First-principles data

CaMgSi2O6 with an amorphous structure, reaction Ca-O + NH3 → Ca-NH2 + H-O of one molecule with one Ca-O bond, site: one bond selected for low TS energy, length: 2.38 Å, attacked Ca neighbours: 5 O, leaving O neighbours: 1 Si + 3 Ca, angles to the bond at O: 112°, 118°, 136° by r2SCAN+rVV10 (remark: this method missed its lab check on reaction energies; a learned potential made the glass; other bonds change too; the search is unsure in glasses with a metal) -> reaction free energy (25 °C, 1 bar of each gas) 1.19 eV, reaction free energy (400 °C, 1 bar of each gas) 1.82 eV, reaction free energy (900 °C, 1 bar of each gas) 2.62 eV
amorphous La2Si2O7, reaction La-O + NH3 → La-NH2 + H-O of one molecule with one La-O bond, at one 2.36 Å bond picked for a low transition state, with the attacked La bonded to 7 O, and the leaving O to 3 La at angles of 109° and 110° to the bond by r2SCAN+rVV10 (remark: this method missed its lab check on reaction energies; a learned potential made the glass; other bonds change too; the search is unsure in glasses with a metal; the attacked bond doesn't fully break) -> reaction free energy (25 °C, 1 bar of each gas) 0.04 eV, reaction free energy (400 °C, 1 bar of each gas) 0.64 eV, reaction free energy (900 °C, 1 bar of each gas) 1.39 eV
amorphous SiOCN containing 11 atomic percent hydrogen (modeled as Si40O40N18C10H14), reaction Si-C + CH3OH → Si-OCH3 + H-C of one molecule with one Si-C bond, at a single typical bond 1.88 Å long, where the attacked Si has 2 Si–O, 1 Si–N and 1 Si–C bonds and the leaving C has 2 C–H and 2 C–Si bonds, the reacting one at 106°, 106° and 129° to the others by r2SCAN+rVV10 (remark: this method missed its lab check on reaction energies; the glass is a bond-switching model) -> reaction free energy (25 °C, 1 bar of each gas) 0.97 eV, reaction free energy (400 °C, 1 bar of each gas) 1.69 eV, reaction free energy (900 °C, 1 bar of each gas) 2.62 eV
amorphous SiO_x network with stoichiometry x = 1.75 (represented by Si40O70), reaction Si-O + HCl → Si-Cl + H-O of one molecule with one Si-O bond, attack on Si bonded to 3 O and 1 Si, at one 1.65 Å bond chosen for a low-energy TS, the leaving O linking 2 Si at 146° by r2SCAN+rVV10 (remark: this method missed its lab check on reaction energies; the glass is a bond-switching model) -> reaction free energy (25 °C, 1 bar of each gas) 0.45 eV, reaction free energy (400 °C, 1 bar of each gas) 1.02 eV, reaction free energy (900 °C, 1 bar of each gas) 1.74 eV
SrTiO3 with an amorphous structure, reaction Sr-O + HCl → Sr-Cl + H-O of one molecule with one Sr-O bond, one representative site: d(Sr–O) = 2.5 Å, attacked Sr neighbors 8 O, leaving O neighbors 1 Ti + 3 Sr, ∠Sr–O–X = 94°, 106°, 114° from this bond by r2SCAN+rVV10 (remark: this method missed its lab check on reaction energies; a learned potential made the glass; other bonds change too; the search is unsure in glasses with a metal; the molecule falls apart with no barrier; the attacked bond doesn't fully break) -> reaction free energy (25 °C, 1 bar of each gas) 0.14 eV, reaction free energy (400 °C, 1 bar of each gas) 0.73 eV, reaction free energy (900 °C, 1 bar of each gas) 1.50 eV
hydrogenated amorphous silicon carbide (SiC:H) with 42% H (modelled as Si40C44H60), reaction Si-H + CH3OH → Si-OCH3 + H2 of one molecule with one Si-H bond, at one 1.5 Å bond picked for a low transition state and for a low product, with the attacked Si bonded to 1 H and 3 C, and the leaving H to 1 Si by r2SCAN+rVV10 (remark: this method missed its lab check on reaction energies; the glass is a bond-switching model) -> free energy change of the reaction at 25 °C with the by-product evolved as gas and every gaseous species at 1 bar -1.03 eV, free energy change of the reaction at 400 °C with the by-product evolved as gas and every gaseous species at 1 bar -0.84 eV, free energy change of the reaction at 900 °C with the by-product evolved as gas and every gaseous species at 1 bar -0.64 eV
Ta3N5 with an amorphous structure, reaction Ta-N + HBr → Ta-Br + H-N of one molecule with one Ta-N bond, one representative bond of length 2.04 Å between the attacked Ta (bound to 5 N) and the departing N (bound to 4 Ta, at 97°, 98° and 140° to the bond) by r2SCAN+rVV10 (remark: this method missed its lab check on reaction energies; a learned potential made the glass; other bonds change too; the search is unsure in glasses with a metal; the molecule splits at another bond first; the attacked bond doesn't fully break) -> reaction free energy (25 °C, 1 bar of each gas) 3.04 eV, reaction free energy (400 °C, 1 bar of each gas) 3.67 eV, reaction free energy (900 °C, 1 bar of each gas) 4.49 eV
Si2N2O with an amorphous structure, reaction Si-N + H2S → Si-SH + H-N of one molecule with one Si-N bond, one site chosen for a low TS energy: bond length 1.72 Å, Si under attack bound to 1 O and 3 N, departing N bound to 3 Si at 87° and 122° from the bond by r2SCAN+rVV10 (remark: this method missed its lab check on reaction energies; a learned potential made the glass; the attacked bond doesn't fully break) -> reaction free energy (25 °C, 1 bar of each gas) 1.42 eV, reaction free energy (400 °C, 1 bar of each gas) 2.07 eV, reaction free energy (900 °C, 1 bar of each gas) 2.90 eV
ZnSnO3 with an amorphous structure, reaction Zn-O + HCl → Zn-Cl + H-O of one molecule with one Zn-O bond, one site picked for a low TS, d(Zn–O) = 2.01 Å, CN(attacked Zn) = 4 O, CN(leaving O) = 2 Sn + 1 Zn, angles to the bond at O = 98°, 132° by r2SCAN+rVV10 (remark: this method missed its lab check on reaction energies; a learned potential made the glass; other bonds change too; the search is unsure in glasses with a metal; the molecule falls apart with no barrier; includes a lasting rearrangement of the glass) -> reaction free energy (25 °C, 1 bar of each gas) 0.57 eV, reaction free energy (400 °C, 1 bar of each gas) 1.17 eV, reaction free energy (900 °C, 1 bar of each gas) 1.96 eV